DFT results

r2SCAN meta-GGA predicts that the (101) facet of Rh4Pt5Zn [P4/mmm, tetragonal] (film 10.8 angstroms in thickness) has a theoretical energy gap of 0.00 eV. GGA-PBEsol predicts that germanium replacing bismuth (11-fold site) in a sheet of CuBi (1/16 substitution) has a N(E) within ~0.4 eV of E_F of 0.338 states/eV per atom.